DFT results

formula; space group; theory; bulk modulus [GPa]; experiment
cubic cesium silver bismuth bromide; -; r2SCAN+rVV10; 28; bulk modulus = 27.3 GPa
PaC; Fm-3m; DFT (r2SCAN); 180; -
AsNiO2; P1; r2SCAN+U; 82; -
Ag2HfTe3; P2_1/m; r2SCAN+rVV10; 25; -
Ga8O20Sr3Ti3; P-1; r2SCAN+U; 95; -
LaMnO4; I41/amd; r2SCAN+U; 112; -
CoPt2Zr; P4/mmm; DFT (r2SCAN); 208; -
BaBi2Ca2O7; I4/mmm; DFT (r2SCAN); 111; -
alpha-lithium boron nitride; -; DFT (r2SCAN); 75; -
Zr6TiIn5; P2/m; DFT (r2SCAN); 100; -
Ag3CoSc4; P4/mmm; DFT (r2SCAN); 91; -
MgSe2Zn; R3m; r2SCAN+rVV10; 58; -
AuHfNiRh; Pmmm; DFT (r2SCAN); 206; -
HfPdSb; Pnma; DFT (r2SCAN); 141; -
GeMnSe5Sr2; Cmc2_1; r2SCAN+rVV10; 43; -
Ga5Pt4Y2; Fmmm; DFT (r2SCAN); 138; -